{"compound": "low-cristobalite SiO₂ (101) facet carrying trimethylsilyloxy groups at 2.4/nm² and OH at 2.4/nm²", "system": "C atom (in a molecule with no bond to the surface; bonded to H, 2 C and Hf; one of 8 alike) of intact adsorbed Hf(MeCp)2Me(OMe), adsorbate coverage of 0.61 per nm²", "method": "PBEsol ΔSCF on r²SCAN+rVV10 geometries", "remark": "not checked against measurements; one of several forms of this termination", "core-level C 1s binding-energy shift (relative to C bonded to H, 2 C and Hf in gaseous Hf(MeCp)2Me(OMe), a mean over 8 such atoms) [eV]": -0.85}
{"compound": "hydroxylated α-Al₂O₃(11̄02) surface with 4.1 terminal and 4.1 bridging OH groups per nm²", "system": "C atom (bonded to H and 2 C; 2.4 Å above the adsorbate-free surface's top heavy atom; one of 2 alike) of intact adsorbed pyridine, adsorbate coverage of 0.82 per nm²", "method": "HSE06 ΔSCF on r²SCAN+rVV10 geometries", "remark": "not checked against measurements", "core-level C 1s binding-energy shift (relative to C bonded to H and 2 C in gaseous pyridine, the lower in binding energy of 2 such) [eV]": -0.57}